DFT results

formula  symmetry  case  method  remark  result
Ba₄N₂HCl  R3̄m, No. 166  -  DFT-PBEsol  -  average volume per atom 24.9 Å^3/atom
wurtzite magnesium selenide  P6₃mc, No. 186  under biaxial strain of +0.75% in the (112̄0) plane  DFT-PBEsol  without LO-TO splitting  highest optical phonon frequency at Γ 287 cm⁻¹
La2Rh2Ag  P2/m  -2.4% biaxial strain in the (001) plane  PBEsol+DMFT  -  largest persistent d-electron local moment in the paramagnet 0.034 Bohr magnetons; largest instantaneous d-shell magnetic moment 1.180 Bohr magnetons; m*/m_band 1.052
BiSbSTe₂  C2/m, No. 12  -  BEEF-vdW  doubtful: the gap is so narrow that the bands may be inverted  conduction-band effective mass 0.17 m_0
Sr₂CrNbO₆  C2/m, No. 12  +3% [010] uniaxial strain, lateral dimensions fixed  DFT-HSE06  not the ground state  magnetic moment 0.30 μB per atom
AlB₃N₄  P4̄3m, No. 215  -  GLLB-SC  -  theoretical direct band gap 5.885 eV
RbCdInBr₆  P312, No. 149  -  DFT (LDA)  doubtful: it includes the strain energy of another functional's geometry  formation energy per atom -1.30 eV atom⁻¹
NiCo₂GeSi₂  P4mm, No. 99  in the RuCo₂GeSi₂ lattice  DFT-r2SCAN  -  lowest zone-centre optic mode frequency (negative when imaginary) 73.04 cm⁻¹
Al₄NAs₂Sb  I4̄2m, No. 121  P = 0.5 GPa  DFT-r2SCAN  -  a 5.492 Å; unit cell dimension c 10.59 Å; ρ 4.092 g/cm3; average nearest-neighbour interatomic distance 2.162 Å
CsLiGeF₆  P312, No. 149  -  DFT (LDA)  doubtful: it includes the strain energy of another functional's geometry  formation energy per atom -2.94 eV atom⁻¹
BeZnTe₂  R3m, No. 160  under biaxial strain of +4.5% in the (0001) plane  DFT-r2SCAN  -  out-of-plane strain normal to (0001) -2.077 %
InCu₂SiS₄  I4̄2m, No. 121  in the AuCu₂SiS₄ lattice  HSEsol+SOC  -  N(E) within ~0.2 eV of EF 0.217 states/eV per atom
AuAlSe₂  P2/c, No. 13  -  DFT-r2SCAN  -  conduction-band effective mass 0.23 m_0
YAl3O6  R3  +2.25% uniaxial strain along [0001]  DFT-PBEsol  -  total (electronic + ionic) dielectric constant 14.0
WTiSiGe  Pmm2, No. 25  -  DFT-PBEsol  -  average volume per atom 14.9 Å^3/atom
Zn₂HfO₄  Imma, No. 74  -  DFT-r2SCAN  -  lowest zone-centre optic mode frequency (negative when imaginary) 47.44 cm⁻¹
SrNiCuSi  P63mc  -  MGGAC  -  theoretical bandgap 0.00 eV
ScGeNO2  Imma  -  BLYP  -  hole effective mass (harmonic mean over directions) 0.696 m_0
Ag₃UO₄  I4/mmm, No. 139  -  DFT-r2SCAN  -  magnetic moment 0.12 μB per atom
BaMg2N2  P-3m1  -  DFT-HSE06  -  theoretical bandgap 1.95 eV
NbPt₂Ag  P4/mmm, No. 123  -  r2SCAN+SOC  -  average volume per atom 16.4 Å^3/atom
SrPtSb₂  Cmmm, No. 65  -  OFR2  -  formation energy per atom -0.77 eV atom⁻¹
CaPtBr6  R-3  -  DFT-r2SCAN  without LO-TO splitting  highest optical phonon frequency at Γ 219 cm⁻¹
H₅NBr₂  Imm2, No. 44  -  vdW-DF3-opt1  doubtful  hole effective mass (harmonic mean over directions) 1.649 m_0
Ti₃Si  I4/mmm, No. 139  -  DFT-PBEsol  -  lowest zone-centre optic mode frequency (negative when imaginary) 178.8 cm⁻¹; phonon-induced electrical resistivity parallel to the basal plane at 300 K 42.64 μΩ-cm; 300 K lattice-scattering resistivity along c 60.22 μΩ-cm; electron-phonon coupling parameter 0.532; electron mean free path λ (300 K) 2.805 nm
Al₃PAsSb  C222, No. 21  -3% [010] uniaxial strain, lateral dimensions fixed  evGW0@r2SCAN  -  theoretical direct band gap 1.766 eV
SnMoS₄  Cm, No. 8  in the SnMoSe₄ lattice  DFT-r2SCAN  -  N(E) within ~0.2 eV of EF 0.296 states/eV per atom
ReB2  R-3m  -1.6% biaxial strain in the (10-10) plane  DFT-r2SCAN  -  lowest zone-centre optic mode frequency (negative when imaginary) 87.80 cm⁻¹
CdI2-type hafnium diselenide  -  P = 1 GPa  PET-MAD-S 1.6+D3(BJ) (machine-learned potential)  -  average volume per atom 24.3 Å^3/atom
ScGeSe3  Cmc21  -0.5% biaxial strain in the (010) plane  r2SCAN+rVV10  without LO-TO splitting  highest optical phonon frequency at Γ 286 cm⁻¹
BaSrGa  F4̄3m, No. 216  -  MS-B86bl  -  N(E) within ~0.2 eV of EF 1.303 states/eV per atom; mean magnitude of the group velocity on the Fermi surface 2.303 10⁵ m/s
InGa5Sb6  Pmm2  -  PET-OMat-S (machine-learned potential)  -  average volume per atom 31.0 Å^3/atom